formula	symmetry	case	theory	remark	result
rhombohedral Cl6 Cu2 Sn1	R3̄	two-dimensional crystal, 1 ML	HSE06+D3	-	average nearest-neighbor distance 2.281 angstrom; vertical height h between the lowest and highest atoms 2.878 angstrom; a-axis lattice constant 6.447 angstrom
tetragonal Co1 Ni2 Pt9	P4/mmm	-	r2SCAN meta-GGA	-	D(E) averaged from about 0.4 eV below to about 0.4 eV above E_F 1.072 states/eV per atom; spin polarization ratio near the Fermi energy -35.15 %; largest local magnetic moment (spin contribution) 2.298 μ_B
CdO	Fm-3m	W substituting for Cd, 1 in 16	r2SCAN+rVV10	-	energy of substitution 1.25 eV
trigonal B2 C8 N8 Zn1	P3̄m1	two-dimensional crystal, thickness of 2 layers	SCAN+rVV10	-	ionisation energy 10.11 eV
LuScO3	Pnma	(100) surface, 8.4 Å film	r2SCAN+rVV10	-	surface energy per unit area 1.73 J/m²
Ti2NbCN2	I4mm	(110) surface, 8.6 Å film	WC	-	electron work function 3.04 eV
orthorhombic Al1 Ca5 Zn2	Fmmm	Al_Zn⁰ defect, 32 atoms per supercell, pure elements as reference	HSE06 hybrid DFT	doubtful: it includes the strain energy of another functional's geometry	ΔE_f 0.12 eV
monoclinic ordered W₀.₄Mo₀.₆S₁.₂Se₀.₈	Cm	two-dimensional crystal, thickness of 2 layers	HSE06+D3(BJ)	-	CBM effective mass 0.41 m₀
monoclinic Cu2 S3 Zr1	P2₁/m	-	MACE-MPA-0+D3(BJ) (machine-learned potential)	doubtful: the cell is unstable against strain in DFT	modulus of rigidity (Hill average) 32.12 GPa; aggregate Young's modulus Y (VRH) 82.05 GPa; ν_VRH 0.277
rhombohedral Ga1 Nb2 Zn3	R3̄m	Hf_Nb defect, 1/8 substitution	MS1	-	D(E) averaged from about 0.4 eV below to about 0.4 eV above E_F 0.447 states/eV per atom
orthorhombic ordered AlP₀.₂₅As₀.₇₅	Pmn2₁	Ti_Al defect (site 3 of 4), 1/16 substitution	r2SCAN+D3(BJ)-ATM	-	total spin magnetic moment of the cell 1 μ_B; largest local magnetic moment (spin contribution) 0.827 μ_B
tetragonal Ir13 Rh1 Ti2	P4₂/mcm	intermediate pair configuration	optB88-vdW	doubtful: it includes the strain energy of another functional's geometry	pairwise interaction energy ΔE_int (positive = repulsive) 0.024 eV